Simulation summary

According to DFT (PBEsol), the (010) surface of SnRh6Mg5 (space group Cmmm, No. 65) (film 13.1 angstroms in thickness) has a vacuum work function of 4.32 eV.
At the PBEsol+SOC level, the (010) surface of BiInCuCo (space group Pmc2_1, No. 26) (film 5.5 angstroms in thickness) shows a vacuum work function of 4.34 eV.
According to DFT (PBEsol), the (100) surface of Tl2PdNaF6 (space group I4/mmm, No. 139) (film 5.9 angstroms in thickness) has a vacuum work function of 5.21 eV.
According to vdW-DF-cx, the (110) surface of CrB-type HfAl (space group Cmcm) (6.2 Å film) has a vacuum work function of 3.56 eV.
According to r²SCAN+SOC, the (110) surface of Bi2SnCd (space group I-42d, No. 122) (film 7.1 angstroms in thickness) has a vacuum work function of 4.29 eV.
At the DFT-LDA level, a (001) film of Zn3Fe4 (~10 Å slab cut parallel to {100} of the cubic parent structure, with In occupying the outermost Zn sites) shows a vacuum work function of 4.35 eV.
According to r²SCAN+D3(BJ)-ATM+SOC, the (100) surface of GaZn3Ba (space group I4mm, No. 107) (film 9.0 angstroms in thickness) has a vacuum work function of 3.42 eV.
According to MS-B86bl, a (110) film of Sn2Au3Sb (~13 Å thick, indexed on the ordered crystal's axes, outermost Sn replaced by Ge) has a vacuum work function of 4.56 eV.
At the DFT (r2SCAN) level, the (001) surface of SrMg2Rh (space group Cmcm) (12.0 Å film) shows a vacuum work function of 3.30 eV.
At the DFT (r2SCAN) level, the (11-20) surface of Al4RhYGe2 (space group R-3m, No. 166) (film 4.1 angstroms in thickness) shows a vacuum work function of 3.99 eV.
According to DFT (r2SCAN), the (010) surface of C54 titanium digermanide (space group Fddd, No. 70) (film 8.5 angstroms in thickness) has a vacuum work function of 4.50 eV.
At the DFT (r2SCAN) level, the (010) surface of InCu3Ag2 (space group Cm, No. 8) (film 4.6 angstroms in thickness) shows a vacuum work function of 4.32 eV.
According to hybrid DFT (HSE06), the (11-20) surface of CaLaNi4Ge2 (space group P-6m2) (6.1 Å film) has a vacuum work function of 3.42 eV.
At the DFT-LDA level, the (001) surface of CuHf2Si4 (space group Cmcm, No. 63) (film 3.6 angstroms in thickness) shows a vacuum work function of 4.53 eV.
At the DFT (r2SCAN) level, the (001) surface of CoZrSi (space group Pnma, No. 62) (film 17.6 angstroms in thickness) shows a vacuum work function of 3.35 eV.
According to HISS, the (110) surface of Mo4WTa5 (space group P4/mmm, No. 123) (film 9.0 angstroms in thickness) has a vacuum work function of 4.90 eV.
According to r²SCAN+SOC, the (110) surface of BiAuPd2 (space group Fm-3m, No. 225) (film 9.3 angstroms in thickness) has a vacuum work function of 4.61 eV.
At the DFT (r2SCAN) level, the (010) surface of AuY6Se5 (space group C2/m, No. 12) (film 6.1 angstroms in thickness) shows a vacuum work function of 2.80 eV.
At the rVV10+U level, a sheet of plutonium(III) iodide (space group Cmcm, No. 63) (N = 2 layers) (remark: doubtful) shows a vacuum work function of 5.96 eV.
At the DFT (PBEsol) level, the (11-20) surface of Ag2Ba (space group P6/mmm, No. 191) (film 12.0 angstroms in thickness) shows a vacuum work function of 3.06 eV.
At the HISS level, the (10-10) surface of CoNbP (space group P-62m, No. 189) (film 10.4 angstroms in thickness) shows a vacuum work function of 3.70 eV.
At the DFT (PBEsol) level, the (100) surface of Sc5NO5 (space group C2/m, No. 12) (film 14.0 angstroms in thickness) shows a vacuum work function of 2.14 eV.
At the DFT (PBEsol) level, a neutral Ta vacancy (13-fold site) in a sheet of Ta2Se (54-atom cell) (remark: doubtful) shows a vacuum work function of 3.92 eV.
At the DFT (PBEsol) level, the (100) surface of PtRh2 (space group Pnma, No. 62) (film 8.1 angstroms in thickness) shows a vacuum work function of 4.93 eV.